Simulation summary

an N vacancy with added 2 F near the interface of SiO2 on GaN(1-100), 0.5 Å into the GaN from interface 1; HISS (remark: one site in one model; a metastable level in HSE06; the same calculation in HSE06 missed its lab check); trap energy E_T − E_V for the +1/0 transition, with respect to the GaN valence band 3.84 eV